## SnPbTi<sub>2</sub>O<sub>6</sub> (I4mm)
HSE06 results
ΔE<sub>mix</sub> vs. P4mm PbTiO<sub>3</sub> and P4mm SnTiO<sub>3</sub>: -3.832 meV atom⁻¹